DFT results

anatase TiO2 (space group I41/amd), Cu on Ti's site, charge 0, spin 3/2, about C2v symmetry, nucleus: Ti with 6 O at 1.81 to 2.10 Å, 3.15 Å from the atom with the most spin, mean of 2 alike
functional: r2SCAN on HSE06 geometries
remark: hardly checked against measurements for such a metal; a lower, rearranged state exists; in a test radical the isotropic part was over 25% off the all-electron value
isotropic ⁴⁷Ti hyperfine coupling a: 2.14 MHz
axial ⁴⁷Ti hyperfine coupling b (A∥ = a + 2b): -0.16 MHz